DFT results

When the (10-10) surface of NbV2 in P63/mmc (8.7 Å film) is calculated with WC, the calculated VBM–CBM gap is 0.00 eV.
We ran HSE12s on a (11-20)-oriented film of BaLa<sub>3</sub> (thickness ≈ 11 Å, Ca substituted for the outermost Ba) and found that its calculated VBM–CBM gap is 0.00 eV.
We ran rev-vdW-DF2 on La2Pd6Sn in P-3m1 and found that its calculated VBM–CBM gap is 0.00 eV.
We ran HSE06 on a PdCu<sub>3</sub>(100) slab in I4/mmm (7.4 Å thick film) and found that its calculated VBM–CBM gap is 0.00 eV. In experiments on bulk PdCu3 (Fm-3m), the band gap is 0 eV (a metal, no gap).
When WMoSTeSe<sub>2</sub> in Cm is calculated with r2SCAN+D3(BJ), the calculated VBM–CBM gap is 0.92 eV.
We ran PBE0 on Rb2CuAuI4Br2 in Fmmm and found that its calculated VBM–CBM gap is 2.06 eV.
We ran HISS+SOC on a (110)-oriented BiAlPt2Zr2 surface in I-42d (t_film = 4.5 Å) (remark: doubtful: so small a gap may close between the k-points) and found that its calculated VBM–CBM gap is 0.10 eV.
When a La<sub>3</sub>FeC<sub>3</sub>(001) slab in Cmcm (10.9 Å thick film) is calculated with PBEsol, the calculated VBM–CBM gap is 0.00 eV.